Simulation summary

With RPBE + harmonic transition-state theory on rescaled rev-vdW-DF2 geometries and vibrations, we obtain for O out-diffusion at the Al/Rh-terminated RhAl(110) surface (1.3 O atoms/nm², from its most stable site 2.15 to 4.3 Å deep to that up to 2.15 Å deep) (remark: not checked against measurements) a log10 k (k in s⁻¹) at 200 °C of 11.0, a log10 k (k in s⁻¹) at 300 °C of 11.4 and a log10 k (k in s⁻¹) at 400 °C of 11.7.
With HSE06 on r2SCAN geometries, we obtain for a Ga atom (bonded to 5 O; 3.55 Å from the defect) at an O vacancy holding one H (charge -1; as H on metal; the missing O was bonded to 3 Ga; nearest metals Ga at 1.4 Å, Ga at 1.9 Å, Ga at 2.0 Å, Ga at 3.2 Å and Ga at 3.5 Å) in amorphous indium-gallium oxide (1:5 In:Ga) (remark: such values missed their lab check; a learned potential made the glass; metals trap two of the electrons, and in HSE06 such forms are almost never as stable as charge +1) a C_Q(⁷¹Ga) of -23.2 MHz.
With hybrid DFT (HSE06), we obtain for interstitial hydrogen close to the interface between SiO₂ and GaN(1-100) (0.1 Å into the amorphous SiO2 from interface 1, bonded to 1 O at charge +1, bonded to 1 Si at charge -1, Fermi level at the VBM of GaN, against H2 molecules) (remark: one site in one model; the H stays a proton, with its electrons on the stack's own atoms; not checked against measurements) a formation energy (q = 0) of 0.81 eV.
Calculations on diffusion of the Si vacancy along the coincidence interface of tetragonal MoSi2(110) with Si-terminated 3C-SiC(111) (matched at 4:9 surface cells, rotated by 0.1°, SiC strained by -2% and -2.3%) with DFT-PBEsol (remark: the same calculation in r2SCAN missed its lab check; an idealized interface) yield a defect formation energy at the boundary minus that of the same defect in bulk MoSi₂ of -0.49 eV.